* LiF (Fm-3m), (111) surface, 16.1 Å slab, with a stepped cut in a cell of 5.64 × 5.64 Å at 60°, on one of the slab's two faces, for the F atom 0.87 Å below the outermost atom: DFT-r2SCAN (remark: a lower structure may be missing; may depend on the slab's thickness) q_Bader -0.91 e, shortest F-Li interatomic distance 1.784 Å
* surface step SiCl₃CH₃* → CH₃* + SiCl₃* on molybdenum/silicon-terminated tetragonal MoSi₂(110): RPBE//rev-vdW-DF2 (remark: DFT didn't follow the whole path) forward barrier E_a,fwd, referenced to the adsorbed reactant 1.60 eV, apparent activation energy relative to the gas-phase reactant 1.37 eV
* N2O adsorbed on Rh(111) precovered with 1.9 (EtCp) per nm², 1.57 nm² cell: RPBE//rev-vdW-DF2 (remark: the same calculation in rev-vdW-DF2 missed its lab check on clean surfaces; the clean surface's cell may differ in width) shift in adsorption energy vs. the clean surface (positive if weaker) 0.04 eV
* Mo(C6H6)2 adsorbed on Si-terminated Mo3Si(110): r2SCAN+rVV10//rev-vdW-DF2 (remark: the same calculation in rev-vdW-DF2 missed its lab check on binding energies) Gibbs free energy change on adsorption (harmonic) at 200 °C and 10 Pa 0.18 eV
* OH-terminated α-quartz SiO₂(0001) with 9.7 geminal OH groups per nm², ordered monolayer of the aminosilane C15H36N2Si (O-H* + R-SiMe2(NMe2) → O-SiMe2R* + HNMe2, R = 11-aminoundecyl), 1.95 × 10¹⁴ molecules/cm², 2 per cell: BEEF-vdW on rev-vdW-DF2 geometries (remark: not checked against measurements) per-molecule reaction energy ΔE_r (from the uncoated surface and gaseous reactant, ΔE_r < 0 favorable) -1.23 eV
* amorphous 1:4:1 indium-gallium-zinc oxide, O atom (bonded to 1 In and 2 Ga; 2.96 Å from the defect) at an O vacancy holding one H (charge +1; as H on metal; the missing O was bonded to 2 Ga and 1 Zn; nearest metals Ga at 1.9 Å, Ga at 1.9 Å, Zn at 2.3 Å, Zn at 3.6 Å and Zn at 3.7 Å): DFT-r2SCAN (remark: such values missed their lab check; a learned potential made the glass) ¹⁷O QCC (C_Q) 5.35 MHz, asymmetry parameter of the nuclear quadrupole interaction 0.31
* H₃PO₄-assisted Si-N hydrolysis step in aqueous etching of SiCN (modeled by the Si(OH)₃-NHSi(CH₃)₃ cluster), 3 additional explicit water molecules, 1 M etchant, associative mechanism: ωB97M-V/SMD//B3LYP-D4 (remark: this method missed its lab check; ωB97M-V's Si-N barriers are far below those from measured etch rates) gas-phase electronic energy component of the Gibbs free energy of activation at 25 °C 26.0 kJ mol⁻¹, solvation contribution to the Gibbs free energy of activation (implicit solvent, 25 °C) 6.5 kJ mol⁻¹, ZPE part of the Gibbs barrier (25 °C) -3.4 kJ mol⁻¹, thermal enthalpy part of the Gibbs energy barrier at 25 °C -1.6 kJ mol⁻¹, −TΔS‡ at 25 °C 3.5 kJ mol⁻¹
* the reaction Hf(CH3O)(MeCp)2(NH2)* + H* → Hf(MeCp)2(NH2)* + CH3OH* on Hf/N-terminated HfN(100): RPBE//rev-vdW-DF2 (remark: the barrier may be too low, as DFT didn't follow the whole path; the barrier may be far too high, as the path may not begin at the reactant's lowest pose) activation barrier with respect to the separately adsorbed reactants 3.02 eV
* O vacancy in the vicinity of the a-SiO₂/a-Al₂O₃ interface, 2.6 Å from interface 1 on the amorphous Al₂O₃ side: HISS (remark: one site in one model; the glass itself may hold the carrier; includes a wider rearrangement of the stack; the same calculation in HSE06 missed its lab check) E_t − E_v (0/-2), a-Al₂O₃ 5.86 eV
* Re(0001) with 1.0 Cl per nm² on its terrace, etch step *ReO3 + *Cl → ReO3Cl(g) (the Re is an adatom, and takes Cl from the terrace), 1.05 nm² cell: r2SCAN+rVV10 (remark: not checked against measurements) overall reaction energy to the desorbed products 4.53 eV, reaction energy to the adsorbed product in its most stable configuration found 1.03 eV, desorption energy of the gaseous product from its lowest adsorbed form found 3.50 eV
* the reaction 1/2 [Cu(iPr-amd)]2(g) + 2 [AlH(CH3)2]2(g) → CuAl(s) + Al(iPr-amd)(CH3)2(g) + 2 Al(CH3)3(g) + 2 H2(g), iPr-amd: N,N'-diisopropylacetamidinate: RPBE//rev-vdW-DF2 (remark: this method missed its lab check, putting depositions too far uphill) reaction energy without zero-point or thermal corrections -1.25 eV, ΔG_rxn (200 °C, each gas at 1 bar) -3.07 eV, ΔG_rxn (300 °C, each gas at 1 bar) -3.42 eV, ΔG_rxn (400 °C, each gas at 1 bar) -3.77 eV
* (001)-oriented polar orthorhombic HfO₂ (space group Pca2_1) between short-circuited boron-terminated ZrB₂(0001) electrodes, film: 8 cation layers, single domain, electrodes: AlB₂-type ZrB₂ strained to film, interfaces: abrupt, polarization reference: cubic fluorite: TASK on r2SCAN+rVV10 geometries (remark: not checked against measurements) out-of-plane electric field in the film (negative when opposite to the polarization) 7.1 MV/cm
* beta-silicon nitride, silicon-site boron complexed with silicon-site hafnium, ground-state structure at each charge state q: DFT-HSE06 (remark: not checked against measurements) ΔV_rel (q = -1, E_F = E_V) 4.8 Å³, relaxation volume in charge state -1 with the Fermi level at the conduction band minimum 2.5 Å³, change in formation energy per unit tensile biaxial strain in the (001) plane for charge state -1 with the Fermi level at the valence band maximum -75 meV/%, rate of change of the formation energy with uniaxial-stress tensile strain along [100], q = -1, Fermi energy at the valence band edge, lowest value over orientations -105 meV/%, maximum strain derivative of the defect formation energy over orientations, uniaxial tension along [100], charge state -1, Fermi level at the VBM 27 meV/%
* Bi segregated to the coincidence interface between Cu(111) and N-terminated wurtzite AlN(0001̄), areal solute density 1/0.72 nm⁻², commensurate 13:9 surface cells, θ = 13.9°, ε(AlN) = -2.2%, -2.2%: DFT-r2SCAN (remark: not checked against measurements; an idealized interface, with no sites tried inside the AlN; the cell's two interfaces act on each other across the thin layer; may depend strongly on the coverage) solute binding energy at the most stable site relative to a substitutional site in bulk Cu, negative if bound -1.77 eV
* ordered Hf₀.₅Zr₀.₅O₂ (Pc, #7), hafnium-site strontium complexed with the hydrogen interstitial, polar orthorhombic phase, Hf and Zr in alternate (001) planes, charge 0, spin 1/2, about C1 symmetry, nucleus: O with 2 Hf at 2.04 to 2.14 Å and 1 Zr at 2.17 Å, 4.56 Å from the atom with the most spin: DD-PBE0 on HSE06 geometries (remark: this charge is never the stable one) isotropic part of the ¹⁷O hyperfine tensor -2.86 MHz, anisotropic part b of the ¹⁷O hyperfine interaction (A∥ = a_iso + 2b) -3.28 MHz, C_Q(¹⁷O) 1.50 MHz, net unpaired spin inside the atomic Voronoi polyhedron 0.018 electrons
* zinc-blende gallium(III) arsenide, arsenic-site carbon complexed with a missing gallium atom, net magnetization 2 μB (q = -2), 1 μB (q = -3): DFT-r2SCAN (remark: the pair isn't bound at some charges) configuration coordinate displacement ΔQ for the -2/-3 transition 2.16 amu^½ Å, largest atom displacement on changing charge state, -2/-3 0.09 Å